DFT results

| crystal | space group | case | theory | remark | result | measured |
|---|---|---|---|---|---|---|
| ordered Mo0.25W0.75O3 | #6 | +1.6% biaxial strain in the (001) plane | r2SCAN | - | energy relative to the unstrained cell 6.341 meV/atom; mean in-plane stress, positive in tension 4.455 GPa | - |
| Cu3Al5 | #187 | - | r2SCAN | - | resistivity from phonons at 300 K (in the basal plane) 7.386 μΩ cm; resistivity from phonons at 300 K (along c) 10.77 μΩ cm; electron-phonon coupling constant λ 0.291; electrons' mean free path at 300 K 16.80 nm | - |
| NbTiMo4 | P3m1 | - | r2SCAN | - | resistivity from phonons at 300 K (in the basal plane) 9.453 μΩ cm; resistivity from phonons at 300 K (along c) 11.12 μΩ cm; electron-phonon coupling constant λ 0.334; electrons' mean free path at 300 K 9.595 nm | - |
| Cu3SbS4 | #215 | - | HSE06 | doubtful | theoretical smallest direct gap 0.631 eV | Cu3SbS4 (famatinite, I-42m): band gap 0.74 eV (298 K) |
| ordered ScTa0.5Nb0.5O4 | #3 | - | PBEsol | - | volume 11.5 Å³/atom | - |
| Mg6TiO8 | #225 | - | MS1 | - | volume 10.1 Å³/atom | - |
| LiZrNO | #59 | - | PBEsol | - | mean electronic relative permittivity 6.631; long-wavelength refractive index (mean over directions) 2.575 | - |
| CuSiPS | #160 | - | r2SCAN | - | formation energy -0.43 eV/atom | - |